DFT results

Sr2NiIr3Ge4 [P-4m2, no. 115]
functional: r²SCAN
remark: metallic, and in good metals electrons carry most of the heat
Pugh's ratio B/G: 3.77
longitudinal elastic wave velocity (vl): 4.14 km/s
shear-wave speed cs: 1.83 km/s
vm: 2.07 km/s
Debye characteristic temperature: 232 K
glass limit of κ_lat: 0.62 W m⁻¹ K⁻¹